When the point defect Cu(Cr) in orthorhombic CrB in Cmcm (1/12 substitution) is calculated with PBEsol, the density of states within about 0.4 eV of the Fermi level is 0.642 states/eV per atom.
When tetragonal ordered CoSi0.5Ge0.5 in P4/mmm is calculated with PBEsol, the density of states within about 0.4 eV of the Fermi level is 0.691 states/eV per atom, the spin polarisation near the Fermi level is -32.32 %, the largest spin moment on one atom is 0.575 μB and the energy of mixing from CoSi and CoGe in the Pm-3m structure is 36.47 meV/atom.
We ran TPSS on the point defect Nb(Ti) (14-fold site) in monoclinic ordered TiGe0.5Si1.5 in P2/c (25% Nb doping) and found that its density of states within about 0.4 eV of the Fermi level is 0.295 states/eV per atom.
When cubic ordered Al0.25In0.75Sb in Pm-3m is calculated with PBE (remark: doubtful), the density of states within about 0.4 eV of the Fermi level is 0.554 states/eV per atom.
We ran r2SCAN+rVV10 on NbWSe2Te2 in P-6m2 (remark: doubtful) and found that its density of states within about 0.4 eV of the Fermi level is 0.474 states/eV per atom.
When cubic FeGe2TaO6 in Fm-3m is calculated with PBEsol (remark: doubtful), the density of states within about 0.4 eV of the Fermi level is 0.298 states/eV per atom and the spin polarisation near the Fermi level is -91.24 %.
When the neutral point defect V(Ga) (next to 2 As and 2 Bi) in monoclinic Ga3AsBi2 in Cm (periodic cell with 30 atoms) is calculated with PBEsol (remark: doubtful), the density of states within about 0.4 eV of the Fermi level is 0.297 states/eV per atom.
We ran PBE on tetragonal IrBaSrO4 in I4mm (remark: doubtful) and found that its density of states within about 0.4 eV of the Fermi level is 0.421 states/eV per atom, its spin polarisation near the Fermi level is -12.87 % and its largest spin moment on one atom is 0.213 μB.
We ran PBE+D3(BJ) on the neutral point defect V(Se) (site 4 of 7) in trigonal ordered NbWS0.5Se3.5 in P3m1 (periodic cell with 48 atoms) and found that its density of states within about 0.4 eV of the Fermi level is 0.336 states/eV per atom.
When hexagonal AgPt in P-6m2 is calculated with revPBE (remark: doubtful), the density of states within about 0.4 eV of the Fermi level is 0.478 states/eV per atom.
We ran PBEsol on the neutral point defect V(Mo) in hexagonal ordered W0.6Mo0.4N in P-6m2 (periodic cell with 40 atoms) and found that its density of states within about 0.4 eV of the Fermi level is 0.475 states/eV per atom.
When a neutral As-on-Ga antisite in InGaNAs in R3m (28-atom cell) is calculated with PBEsol, the density of states within about 0.4 eV of the Fermi level is 0.153 states/eV per atom.